Simulation summary

C adatom on a freestanding 2H-MoTe2 monolayer | HSE06 (remark: the same atoms are lower as another defect; such sites, shapes and spins missed their lab check) | height of the C atom above the sheet's outer atomic plane (charge +1): 0.02 Å | Bader charge of the C atom (charge +1): -1.24 e | net spin moment (charge 0): 2 μB | distance from the C atom to its nearest neighbour, Mo (charge 0): 2.07 Å | Bader charge of the C atom (charge 0): -1.25 e | distance from the C atom to its nearest neighbour, Mo (charge -1): 2.05 Å